Simulation summary

GFN1-xTB (tight binding) run on diamond-cubic germanium finished: electronic density of states near the Fermi level (within about 0.4 eV) = 0.060 states/eV per atom, highest Gamma-point phonon wavenumber of the calculated cell = 227.9 1/cm
r2SCAN run on Zr2InC MAX phase in P63/mmc, No. 194, Zn_{In} defect, sublattice concentration 1/8 finished: electronic density of states near the Fermi level (within about 0.4 eV) = 0.348 states/eV per atom
optB88-vdW run on Sr2ZnBi2 in Ibam, No. 72, La_{Sr} defect, with 25% lanthanum (remark: doubtful) finished: electronic density of states near the Fermi level (within about 0.4 eV) = 0.290 states/eV per atom
PBEsol run on Cd6SnSb in P4/mmm, No. 123, Al_{Sn} defect, sublattice concentration 1/4 (remark: doubtful) finished: electronic density of states near the Fermi level (within about 0.4 eV) = 0.345 states/eV per atom
optB88-vdW run on TiSeTe in P-6m2, No. 187, Sb_{Te} defect, sublattice concentration 1/8 finished: electronic density of states near the Fermi level (within about 0.4 eV) = 0.714 states/eV per atom
vdW-DF-cx run on Pd2PtNi5 in P4/mmm, Fe substituting for Pd, 25% Fe finished: electronic density of states near the Fermi level (within about 0.4 eV) = 1.343 states/eV per atom, spin polarisation in the vicinity of the Fermi level = -48.89 %, M_tot per cell = 10.66 μB, max. atomic spin moment m_s = 2.845 μB
PBE run on TaVMo8Ge3Si3 in C2, No. 5 finished: electronic density of states near the Fermi level (within about 0.4 eV) = 0.681 states/eV per atom, energy of mixing ΔE_mix (reference states: V2Mo8Ge3Si3 and Ta2Mo8Ge3Si3, both in space group C2) = -4.280 meV atom⁻¹
LDA run on InGa2PSb2 in P3m1, Ge substituting for Sb (next to 3 Ga and 1 In), 1 in 8 finished: electronic density of states near the Fermi level (within about 0.4 eV) = 0.151 states/eV per atom
PBE+D3(BJ) run on HfPtSe3Te in Pm finished: electronic density of states near the Fermi level (within about 0.4 eV) = 0.195 states/eV per atom
LDA run on La3Sn7 in Cmmm, In substituting for Sn (site 2 of 4), 7.14% In finished: electronic density of states near the Fermi level (within about 0.4 eV) = 0.473 states/eV per atom
r2SCAN run on SnGe4 in C2/m finished: electronic density of states near the Fermi level (within about 0.4 eV) = 0.033 states/eV per atom
rVV10 run on ZrTi2TaSi8 in Pmm2, No. 25 finished: electronic density of states near the Fermi level (within about 0.4 eV) = 0.369 states/eV per atom
optB88-vdW run on Fe5Ni3 in C222, under +2% of biaxial strain in the (001) plane ({110} on the underlying cubic axes) finished: electronic density of states near the Fermi level (within about 0.4 eV) = 1.048 states/eV per atom, spin polarisation in the vicinity of the Fermi level = -39.77 %, max. atomic spin moment m_s = 2.561 μB
rev-vdW-DF2 run on SnSi5C3Ge3 in Pm, No. 6, Al_{Si} defect (site 3 of 5), with 20% aluminum (remark: doubtful: the average over energy may be far from the value at the Fermi level itself, and can even change the other way) finished: electronic density of states near the Fermi level (within about 0.4 eV) = 0.101 states/eV per atom
WC run on C49 hafnium digermanide, Bi_{Ge} defect (6-fold site), with 25% bismuth finished: electronic density of states near the Fermi level (within about 0.4 eV) = 0.459 states/eV per atom
PBEsol run on cubic barium ruthenium trioxide finished: electronic density of states near the Fermi level (within about 0.4 eV) = 0.641 states/eV per atom, spin polarisation in the vicinity of the Fermi level = 0.13 %, max. atomic spin moment m_s = 0.768 μB
r2SCAN run on CoPtSi2 in Pmc21, No. 26, Cu_{Co} defect, sublattice concentration 1/8 finished: electronic density of states near the Fermi level (within about 0.4 eV) = 0.242 states/eV per atom
vdW-DF-cx run on MgNSe3 in R-3, No. 148 finished: electronic density of states near the Fermi level (within about 0.4 eV) = 0.173 states/eV per atom
r2SCAN run on La in I4/mmm, Y substituting for La, 1 in 36 finished: electronic density of states near the Fermi level (within about 0.4 eV) = 1.544 states/eV per atom
PBE run on CoNi3Al4 in P4/mmm, Pt substituting for Ni (next to 8 Al and 6 Ni), under +1.5% of biaxial strain in the (001) plane, 16.7% Pt finished: electronic density of states near the Fermi level (within about 0.4 eV) = 0.537 states/eV per atom, spin polarisation in the vicinity of the Fermi level = -7.58 %, M_tot per cell = 0.879 μB, max. atomic spin moment m_s = 0.337 μB
PBE run on Mn2ZnTe3 in P-3m1, No. 164, v_{Zn} (q = 0) defect, cell size N_atoms = 24 finished: electronic density of states near the Fermi level (within about 0.4 eV) = 0.525 states/eV per atom, spin polarisation in the vicinity of the Fermi level = 0.88 %, M_tot per cell = 33.58 μB, max. atomic spin moment m_s = 3.982 μB
WC run on ZrCo6Si2Ge4 in P-6m2 (remark: doubtful: the average over energy may be far from the value at the Fermi level itself, and can even change the other way) finished: electronic density of states near the Fermi level (within about 0.4 eV) = 0.695 states/eV per atom
PBEsol run on W3Al5 in Pmmm, No. 47 finished: electronic density of states near the Fermi level (within about 0.4 eV) = 0.528 states/eV per atom
PBE run on TiRuO4 in P-421m, No. 113, N_{O} defect (next to 1 Ru and 2 Ti), with 12.5% nitrogen finished: electronic density of states near the Fermi level (within about 0.4 eV) = 0.531 states/eV per atom